DFT results

formula & space group & theory & net magnetic moment [μB/atom] \\
\hline
Co3Mn3Nb2O16 & P1 & r²SCAN+U & 0.42 \\
Sc-Fe-Ag compound Sc$_{6}$FeAg$_{2}$ & Amm2 & r²SCAN & 0.16 \\
Sr-Ga compound Sr$_{5}$Ga & P4/mmm & r²SCAN & 0.00 \\
Fe-Zr-Ga compound Fe$_{2}$ZrGa & Pmma & r²SCAN & 0.00 \\
BaGdAgFeO5 & P4mm & r²SCAN+U & 0.00 \\
ZrNi6Al & P4/mmm & r²SCAN & 0.06 \\
HfV4B2 & Cmmm & r²SCAN & 0.00 \\
La$_{2}$PuTaN$_{5}$ (lanthanum plutonium tantalum nitride) & Cmc2$_{1}$ & r²SCAN & 0.44 \\
Cs$_{2}$NaNbBr$_{6}$ (cesium sodium niobium bromide) & Fm$\bar{3}$m & r²SCAN+rVV10 & 0.00 \\
Ba5AlMo2O11 & Pnma & r²SCAN+U & 0.00 \\
La12In3Ga & P4/mmm & r²SCAN & 0.17 \\
marcasite-type nickel diselenide & Pnnm & r²SCAN & 0.00 \\
NiSeO2 & Pm & r²SCAN+U & 0.00 \\
Ni8Zn2As & Immm & r²SCAN & 0.00 \\
IrAgCl2F4 & C2/m, No. 12 & r²SCAN & 0.25 \\
Mn7Fe3 & P21 & r²SCAN & 1.05 \\